GaAs0.9375P0.0625/AlAs0.5P0.5 on GaAs(001) by HSE06 with spin–orbit coupling => electron barrier from GaAs<sub>0.9375</sub>P<sub>0.0625</sub> into AlAs<sub>0.5</sub>P<sub>0.5</sub> -0.169 eV, hole barrier from GaAs<sub>0.9375</sub>P<sub>0.0625</sub> into AlAs<sub>0.5</sub>P<sub>0.5</sub> 0.737 eV, calculated band gap of GaAs<sub>0.9375</sub>P<sub>0.0625</sub> 1.35 eV, calculated band gap of AlAs<sub>0.5</sub>P<sub>0.5</sub> 1.92 eV
tetragonal germanium dioxide (110)/cubic gallium arsenide (110) heterointerface by r²SCAN+rVV10 with HSE06 band edges => hole barrier from GeO<sub>2</sub> into GaAs -2.50 eV, electron barrier from GaAs into GeO<sub>2</sub> -0.0580 eV
strontium titanate–sodium antimonate heterointerface grown on CaTiO<sub>3</sub>(001) by a dielectric-dependent hybrid with spin–orbit coupling => hole barrier from SrTiO<sub>3</sub> into NaSbO<sub>3</sub> 1.20 eV, calculated band gap of SrTiO<sub>3</sub> 3.65 eV, calculated band gap of NaSbO<sub>3</sub> 3.93 eV
chromium(110) in contact with polar orthorhombic hafnia-structured hafnium oxide (110) by r²SCAN+rVV10 (remark: this method failed a lab check: a work of adhesion's change between two substrates) => work of separation W<sub>sep</sub> 2.26 J/m², work of adhesion (lesser of the work of separation and twice the metal surface energy) 2.26 J/m², wetting angle 106 °
cubic gallium arsenide (110)/zinc-blende boron nitride (110) heterointerface, lattice match 2 by r²SCAN+rVV10 with HSE06 band edges => hole barrier from GaAs into BN 2.63 eV, electron barrier from BN into GaAs -1.86 eV
cubic barium stannate (100) with a cubic potassium zinc fluoride (100) overlayer by r²SCAN+rVV10 => work of separation W<sub>sep</sub> 2.18 J/m², shortest interatomic distance across the interface 1.93 Å, interface dipole (ID) 1.68 eV
P63/mmc AuSn(10-11) on I-42d CuInTe2(001) by r²SCAN+rVV10 with HSE06 band edges (remark: this method failed a lab check: a barrier's change between two metals on one substrate) => E<sub>c</sub> − E<sub>F</sub> at the interface 0.715 eV, E<sub>F</sub> − E<sub>v</sub> at the interface 0.116 eV
cubic TaRe<sub>2</sub>Al [#225] by DFT (r2SCAN) => mean atomic volume 15 Å3/atom
Fm-3m K2SiF6(111) on Pnna BiNbO4(010) by r²SCAN+rVV10 with HSE06 band edges => hole barrier from K<sub>2</sub>SiF<sub>6</sub> into BiNbO<sub>4</sub> -3.36 eV, electron barrier from BiNbO<sub>4</sub> into K<sub>2</sub>SiF<sub>6</sub> 2.70 eV
tetragonal germanium dioxide (100) with a tetragonal chromium dioxide (100) overlayer by r²SCAN+rVV10 => shortest interatomic distance across the interface 1.89 Å, interface dipole (ID) -1.60 eV
delafossite CuAlO<sub>2</sub> [#166] by r²SCAN+U => formation energy per atom -2.4 eV per atom
In<sub>0.4375</sub>Ga<sub>0.5625</sub>As–In<sub>0.625</sub>Al<sub>0.375</sub>P heterointerface grown on In<sub>0.25</sub>Al<sub>0.75</sub>As(001) by HSE06 with spin–orbit coupling => hole barrier from In<sub>0.4375</sub>Ga<sub>0.5625</sub>As into In<sub>0.625</sub>Al<sub>0.375</sub>P 0.672 eV, calculated band gap of In<sub>0.4375</sub>Ga<sub>0.5625</sub>As 0.743 eV
cubic indium phosphide (100)/orthorhombic tetraindium triselenide (010) heterointerface by r²SCAN+rVV10 with HSE06 band edges => hole barrier from InP into In<sub>4</sub>Se<sub>3</sub> -0.332 eV, electron barrier from In<sub>4</sub>Se<sub>3</sub> into InP 0.427 eV
iridium(001) in contact with lanthanum oxyorthosilicate (100) by r²SCAN+rVV10 => vertical distance across the interface 2.32 Å
cubic calcium sulfide (100) with a cubic calcium(100) overlayer, lattice match 2 by r²SCAN+rVV10 (remark: this method failed a lab check: work of separation) => work of separation W<sub>sep</sub> 0.524 J/m²
P42/mnm RuO2(110) on Pmmn CuTe(001) by r²SCAN+rVV10 => work of separation W<sub>sep</sub> 0.472 J/m², shortest interatomic distance across the interface 2.69 Å, contact potential difference (CPD) 0.997 eV